First-principles data

## YAlPAs in Cc
HSE06 hybrid DFT results
formation energy: -1.03 eV per atom

## Rh₆AlHf₂Sc₃ in Immm
HSE06 hybrid DFT results
formation energy: -1.20 eV per atom

## Ag₃NaRb₂Cs₂S₄ in Fmm2
r2SCAN+D3(BJ)-ATM results
remark: doubtful: it includes the strain energy of another functional's geometry
formation energy: -0.93 eV per atom

## Ge₃H₁₂GaN in R3m
r2SCAN+D3(BJ) results
formation energy: 0.08 eV per atom

## Cu₂InPd₃ in P3̄m1
MACE-MPA-0 (machine-learned potential) results
formation energy: -0.10 eV per atom

## In₂Zn₂NiPdTi₂ in P4̄m2
DFT-LDA results
formation energy: -0.32 eV per atom

## TiGa₃AlO₈ in Cm
HSE06 hybrid DFT results
formation energy: -2.47 eV per atom

## KBe4Sb3 in P4/mmm
r2SCAN meta-GGA results
formation energy: 0.00 eV per atom

## AgIrS2 in P-3m1
DFT-LDA results
remark: doubtful: it includes the strain energy of another functional's geometry
formation energy: -0.25 eV per atom

## BiCu₃S₄ in P4̄3m
HSE06 hybrid DFT results
formation energy: -0.24 eV per atom

## InGa₂Al₃As₄BiSb in Cm
MACE-MPA-0 (machine-learned potential) results
formation energy: -0.23 eV per atom

## In₅P₂As₃ in C2
r2SCAN meta-GGA results
formation energy: -0.38 eV per atom